First-principles data

Crystal; Case; Theory; Remark; Maximum cross-section σ_max of the 1st of 3 O K-edge absorption peaks [Mb]; Cross section at the 2nd of 3 maxima in the O K-edge NEXAFS [Mb]; Oxygen K-edge X-ray absorption cross section at peak 3 of 3 [Mb]
a-InGaZnO₄ (cooling rate 270 K/ps); O atom (neighbours Ga at 1.83 Å (which has 4 O), In at 2.10 Å (5 O), In at 2.30 Å (5 O)), defect-free, quenched sample 3, 1 eV broadening, energy scale calibrated to ZnO's measured peak; r2SCAN with a full core hole; "not checked against measurements; a learned potential made the glass"; 0.87; 1.03; 0.60